Computed values

Task: estimate the CCSD(T)//PBE0-D3(BJ) result for the gas-phase reaction Bi(nPr)Cl2 → BiCl2 + nPr (remark: not checked against measurements).
Answer: BDE at 298 K 208.7 kJ mol⁻¹

Task: estimate the r2SCAN+rVV10 result for the reaction PC4H11O3* → PC4H10O2* + HO* at a full inhibitor layer of butylphosphonic acid (bound by BuPO3H2 → PC4H10O3* + ½ H2; 5.4 per nm²) on clean W(110) surface (surface cell area 1.48 nm²) (remark: this method missed its lab check on layers' densities and losses; an unconfirmed saddle; other bonds change too).
Answer: largest on-path barrier, referenced to a local minimum along the path 0.74 eV

Task: estimate the transition-state theory on optB88-vdW//r2SCAN+rVV10 result for the reaction O-H* + MoCl5 → O-MoCl4* + HCl on hydroxylated α-cristobalite SiO2(101) (4.9 single silanols/nm²) (surface cell area 1.63 nm², p = 10 Pa) (remark: r2SCAN+rVV10 missed its lab check on sticking probabilities; a higher saddle may lie on the way).
Answer: log10 of the reverse rate constant in s⁻¹ at 250 °C 12.4 and lg of the reactive collision probability at the surface at 250 °C 0.0

Task: estimate the r2SCAN-D4//ωB97X-D3(BJ) result for the gas-phase dissociation InH2(NHtBu) → InH(NHtBu) + H (remark: not checked against measurements).
Answer: D_0 2.92 eV

Q: What does HSE06+D3(BJ)//r2SCAN+rVV10 give for W_2 cluster on monolayer MoS2 (most stable configuration found, no reaction with the surface) (remark: the same calculation in r2SCAN+rVV10 missed its lab check; rests on an intact structure that is metastable against reacting with the surface)?
A: The cluster binding energy per atom vs. separated adatoms on the surface (positive = bound) is 1.32 eV, the ΔE for detaching one adatom to infinite separation on the surface is 2.65 eV and the binding energy per atom relative to free atoms (positive = bound) is 3.38 eV.

Task: estimate the PBEsol on r2SCAN+rVV10 geometries result for a free-standing ZrO2 slab (parent phase: tetragonal P42/nmc, orientation: (112), cation layers: 8) (Miller indices referred to a 3.6 × 3.6 × 5.2 Å cell, 3 H2O adsorbed per 37 Å² surface cell on each side) (remark: not checked against measurements).
Answer: bulk energy of the parent phase with respect to monoclinic P21/c bulk 78.7 meV per cation

Task: estimate the ωB97X-D3(BJ) result for gaseous Rh(Me-amd)(C2H4)2⁺ (doublet, cation of: (N,N'-dimethylacetamidinato)bis(ethylene)rhodium).
Answer: largest C2H4-Rh-N angle 163 degrees and θ(N–Rh–N) 65 deg

Task: estimate the harmonic transition-state theory on RPBE//rev-vdW-DF2 result for CHCHCHCHCH* → CHCHCHCH* + CH* on N/Ti-terminated TiN(100).
Answer: log10(k1/s⁻¹), forward step, T = 200 °C -4.3, log10(k1/s⁻¹), forward step, T = 300 °C -1.3, log10(k1/s⁻¹), forward step, T = 400 °C 0.8 and log10 of the reverse reaction rate per site in s⁻¹ at unit coverages and 300 °C 7.6

Q: What does B2GP-PLYP-D3(BJ)//ωB97X-D3(BJ) give for dissociative ionization of gas-phase LaCl2Br by electron impact to give LaCl2⁺ + Br + 2e⁻ (remark: not checked against measurements)?
A: The thermochemical threshold at 0 K is 10.61 eV.

Task: estimate the CCSD(T)//ωB97X-D3(BJ) result for the gas-phase dissociative ionization e⁻ + AlMe(Me-amd) → Al(Me-amd)⁺ + CH3 + 2 e⁻ (Me-amd: N,N'-dimethylacetamidinato) (remark: not checked against measurements).
Answer: thermochemical threshold at 0 K 8.63 eV

Q: What does optB88-vdW//rev-vdW-DF2 give for SiHOCH(CH2N(CH3)2)(CH3) adsorbed on Si-terminated NiSi2(111) (remark: the same calculation in rev-vdW-DF2 missed its lab check)?
A: The ΔEf (references: CH4(g), NH3(g), H2O(g), SiH4(g), H2(g)) is 2.82 eV.

Q: What does r2SCAN+rVV10 give for the reaction Si2H6(g) + H* → Si2H5* + H2(g) (exchange with a surface group; the molecule's Si atom gives one of its own H atoms to the leaving group, and takes the surface's) at a surface Ge atom on H/Ge(111) (1.25 nm² supercell) (remark: not checked against measurements)?
A: The adsorption energy before reaction (negative if bound) is -0.20 eV, the E(separated products) − E(separated reactants) is -0.42 eV, the energy of reaction from isolated reactants to adsorbed products, before any product desorbs is -0.46 eV and the desorption energy of the gaseous product is 0.04 eV.